Calculated properties

## In₂PN (space group Pmc2₁, no. 26)
GGA-PBEsol results
energy relative to the composition-weighted average of InN and InP in their P63mc forms: 94.77 meV/atom